{"compound": "Hf2TaRu", "space_group": "P4/mmm", "method": "r2SCAN+SOC", "heat of formation [eV per atom]": -0.4}
{"compound": "orthorhombic ordered Cd0.75Hg0.25S0.25Se0.75", "space_group": "Amm2", "method": "r²SCAN", "heat of formation [eV per atom]": -0.6}
{"compound": "TiNi4P2", "space_group": "P42/mnm", "method": "r²SCAN", "heat of formation [eV per atom]": -0.7}
{"compound": "trigonal WHfTiS6", "space_group": "P312", "method": "LDA", "remark": "doubtful", "heat of formation [eV per atom]": -1.1}